Task: estimate the DD-PBE0 on HSE06 geometries result for Ca<sub>Ga</sub>-Li<sub>i</sub> in alpha-gallium mononitride (charge +1, spin 1/2, about Cs symmetry, nucleus: Ga with 4 N at 1.91 to 2.00 Å, 2.0 Å from the atom with the most spin).
Answer: ⁶⁹Ga quadrupolar coupling constant C<sub>Q</sub> 28.7 MHz and Voronoi atomic spin population ρ -0.004 electrons